First-principles data

Calculations on MoSeTe (C2/m) with TM yield a density of states within about 0.2 eV of the Fermi energy of 0.305 states/eV per atom.